DFT results

| Crystal | Space group | Method | Result |
|---|---|---|---|
| HfCo4P2 | P42/mnm | r2SCAN | Bader partial charge averaged over Hf sites 1.82 e; Bader partial charge averaged over Co sites 0.02 e; Bader partial charge averaged over P sites -0.95 e |
| Sm<sub>2</sub>UN<sub>4</sub> (samarium uranium nitride) | Pbam | r2SCAN | Bader partial charge averaged over Sm sites 1.92 e; Bader partial charge averaged over U sites 2.51 e; Bader partial charge averaged over N sites -1.59 e |
| intermetallic SrCu<sub>2</sub>Sn | R-3m | r2SCAN | Bader partial charge averaged over Sr sites 1.38 e; Bader partial charge averaged over Cu sites -0.42 e; Bader partial charge averaged over Sn sites -0.54 e |
| Al<sub>2</sub>Sn(BO<sub>3</sub>)<sub>2</sub>F<sub>2</sub> | I4<sub>1</sub>/amd | r2SCAN | Bader partial charge averaged over Al sites 2.62 e; Bader partial charge averaged over Sn sites 1.44 e; Bader partial charge averaged over B sites 2.42 e; Bader partial charge averaged over O sites -1.62 e; Bader partial charge averaged over F sites -0.90 e |
| Y<sub>3</sub>TaO<sub>7</sub> (yttrium tantalum oxide) | P1 | r2SCAN | Bader partial charge averaged over Y sites 2.23 e; Bader partial charge averaged over Ta sites 2.97 e; Bader partial charge averaged over O sites -1.38 e |
| intermetallic ZrNb<sub>5</sub> | Cmmm | r2SCAN | Bader partial charge averaged over Zr sites 0.82 e; Bader partial charge averaged over Nb sites -0.16 e |
| intermetallic MoAl<sub>5</sub> | R-3c | r2SCAN | Bader partial charge averaged over Mo sites -1.96 e; Bader partial charge averaged over Al sites 0.39 e |
| Na<sub>2</sub>Ba<sub>2</sub>UO<sub>2</sub>S<sub>4</sub> | P-1 | r2SCAN | Bader partial charge averaged over Na sites 0.87 e; Bader partial charge averaged over Ba sites 1.53 e; Bader partial charge averaged over U sites 2.58 e; Bader partial charge averaged over O sites -1.12 e; Bader partial charge averaged over S sites -1.28 e |
| Rb<sub>3</sub>AsSe<sub>4</sub> | Pnma | r²SCAN+rVV10 | Bader partial charge averaged over Rb sites 0.81 e; Bader partial charge averaged over As sites 0.66 e; Bader partial charge averaged over Se sites -0.77 e |
| Hf2ON2 | P1 | r2SCAN | Bader partial charge averaged over Hf sites 2.49 e; Bader partial charge averaged over O sites -1.40 e; Bader partial charge averaged over N sites -1.79 e |
| SrMnIrP<sub>2</sub> (strontium manganese iridium phosphide) | I-4m2 | r2SCAN | Bader partial charge averaged over Sr sites 1.45 e; Bader partial charge averaged over Mn sites 0.80 e; Bader partial charge averaged over Ir sites -0.64 e; Bader partial charge averaged over P sites -0.80 e |
| Rb<sub>2</sub>NaYbF<sub>6</sub> (rubidium sodium ytterbium fluoride) | R-3 | r2SCAN | Bader partial charge averaged over Rb sites 0.91 e; Bader partial charge averaged over Na sites 0.90 e; Bader partial charge averaged over Yb sites 2.28 e; Bader partial charge averaged over F sites -0.83 e |